| crystal | symmetry | functional | average volume per atom [Å3/atom] |
|---|---|---|---|
| Co₄MnAlGa₂ | P4/mmm | DFT (r2SCAN) | 11.5 |